[DFT (LDA)] Al₅Cu (100) surface in Cmmm, d_slab = 7.9 Å: WF = 4.34 eV
[DFT (PBEsol)] Sn₂Si₃CGe₄ (010) surface in Imm2, d_slab = 4.0 Å: WF = 4.43 eV
[DFT (LDA)] Al, (111) thin film, about 12 Å thick, with titanium in place of the outermost aluminum: WF = 4.60 eV
[DFT (PBEsol)] Sn₂HfSTe₃Se₂, nanosheet (remark: doubtful): WF = 5.20 eV
[PW91] delta-WN (11-20) surface in P-6m2, d_slab = 7.1 Å: WF = 4.26 eV; vs measured: WN (phase not stated): work function = 5 eV (capacitor top electrode material)
[RPBE] ZrTiS2 in P4mm, (110) surface, 9.8 Å film: WF = 3.07 eV
[DFT (r2SCAN)] Fe₃Ge (111) surface in Pm-3m, d_slab = 4.2 Å: WF = 4.64 eV
[DFT (PBEsol)] Ti in Fm-3m, (110) surface, 17.2 Å film: WF = 3.38 eV; vs measured: Ti (P63/mmc): work function = 4.33 eV (clean surface in vacuum)
[DFT (PBEsol)] cubic Mg₂Ge (311) surface, d_slab = 17.3 Å: WF = 3.85 eV
[DFT (LDA)] TaHfSe₄ in C2/m, nanosheet, number of layers: 1: WF = 5.09 eV
[DFT (PBEsol)] ordered Hf₀.₅Zr₀.₅N (110) surface in P4/mmm, d_slab = 4.5 Å: WF = 2.73 eV
[DFT (PBEsol)] LaTe2 in Pma2, (100) surface, 11.3 Å film: WF = 4.91 eV
[PBE+D3(BJ)] TiSSe in P3m1, nanosheet, layer count 3 (remark: doubtful): WF = 5.53 eV
[DFT (LDA)] SnSb2Te4, Ga substituting for Sn in a sheet, 1 in 4: WF = 5.08 eV
[DFT (LDA)] MoTaSe₄ in Cm, nanosheet, layer count 5: WF = 5.77 eV
[PW91] rock-salt InN in Fm-3m, (001) surface, 11.8 Å film: WF = 4.35 eV